Compound, Space group, System, Theory, Result
In3Al2PSb4, C2, (001)-plane biaxial strain: +3%, PET-OMAD-S (machine-learned potential), "energy relative to the unstrained cell 12.88 meV/atom; mean in-plane stress, positive in tension 2.217 GPa"
Pt3Se, Cmcm, at 4 GPa, DFT (PBEsol), volume 15.9 Å³ per atom
Y4PtNi3, I4/mmm, -, r2SCAN meta-GGA, formation energy -0.58 eV per atom
FeNO4, C2, -, LC-ωPBE, net magnetic moment 0.00 μB per atom
HfZr3Pt4Pd8, I4/mmm, -, r2SCAN meta-GGA, density 13.50 g/cm³; mean distance to the nearest neighbour 2.809 Å; lattice constant a 7.956 Å; lattice constant c 8.099 Å; mean distance from the Hf site to its 12 nearest neighbours 2.826 Å
CaBi2SnO6, R3, -, SevenNet-l3i5 (machine-learned potential), volume 15.3 Å³ per atom
In2GaP2As, Immm, at 10 GPa, r2SCAN meta-GGA, density of states within about 0.2 eV of the Fermi level 0.448 states/eV per atom
NiTi2Te4, C2/m, -, optB88-vdW, calculated band gap 0.00 eV
Ta4VW, C2/m, +1.5% shear deformation between [010] and [001], r2SCAN meta-GGA, mean distance to the nearest neighbour 2.745 Å; shortest distance from Ta to its first shell of neighbours 2.743 Å; longest distance from Ta to its first shell of neighbours 3.342 Å
K2Fe2AlGaH12, C2, (001)-plane biaxial strain: -1.5%, mBJ, mean electron effective mass 1.73 electron masses
BaSrGa2F10, Imm2, -, SevenNet-l3i5 (machine-learned potential), volume 16.7 Å³ per atom
Re2Ir3Zn, P4/mmm, -, optB88-vdW, density of states within about 0.2 eV of the Fermi level 0.673 states/eV per atom